Computed values

HSE06 on r2SCAN geometries gives an O atom (bonded to 4 In; to 3 In without the defect; 3.19 Å from the defect) at interstitial H (charge -1; as a hydroxyl; nearest metals In at 2.6 Å, In at 2.7 Å, In at 2.7 Å, In at 3.0 Å and In at 3.1 Å) in amorphous InZnO_x (In/Zn = 5/1) (remark: such values missed their lab check; a learned potential made the glass; it may ionize in a larger cell; metals trap two of the electrons, and in HSE06 such forms are almost never as stable as charge +1; includes a lasting rearrangement of the glass) a ¹⁷O quadrupolar coupling constant C_Q of -1.60 MHz.
HSE06 on r2SCAN geometries predicts that an O atom (bonded to 1 Ga and 3 Zn; 3.95 Å from the defect) at interstitial H (charge +1; as a hydroxyl; nearest metals Zn at 2.3 Å, Zn at 2.4 Å, Ga at 2.6 Å, Zn at 2.7 Å and Zn at 3.1 Å) in amorphous GaZnO_x (Ga/Zn = 1/2) (remark: such values missed their lab check; a learned potential made the glass; includes a lasting rearrangement of the glass; the sign means little, as η is near 1) has a ¹⁷O quadrupolar coupling constant C_Q of -2.65 MHz.
r²SCAN gives an O atom (bonded to 2 In and 1 Ga; to 1 In and 2 Ga without the defect; 2.04 Å from the defect) at an O vacancy (charge +2; the missing O was bonded to 4 In; nearest metals In at 2.0 Å, In at 2.3 Å, In at 2.3 Å, In at 2.4 Å and Ga at 3.8 Å) in non-crystalline In–Ga–Zn oxide with [In]:[Ga]:[Zn] = 2:3:1 (remark: such values missed their lab check; a learned potential made the glass; includes a lasting rearrangement of the glass) a ¹⁷O quadrupolar coupling constant C_Q of 4.34 MHz and an asymmetry parameter η of the electric field gradient tensor of 0.42.
r²SCAN predicts that an O atom (bonded to 2 In and 2 Zn; 2.85 Å from the defect) (the higher in coupling of 2 such) at an O vacancy with two H 4.1 and 4.2 Å away (charge 0; as two H on metals; the missing O was bonded to 4 In; the metals nearest to the vacant site are In at 2.3 Å, In at 2.6 Å, In at 2.6 Å, In at 2.8 Å and Zn at 3.0 Å) in amorphous InZnO_x (In/Zn = 1/2) (remark: such values missed their lab check; a learned potential made the glass) has a ¹⁷O quadrupolar coupling constant C_Q of 2.95 MHz and an asymmetry parameter η of the electric field gradient tensor of 0.01.